Calculated properties

Formula, Case, Method, Shortest bond from adsorbate N to surface Ni [Å], Largest change in N-H bond length on adsorption [Å]
NH3 on clean Ni(100), 1.04 intact molecules per nm², r2SCAN+rVV10, 1.99, 0.003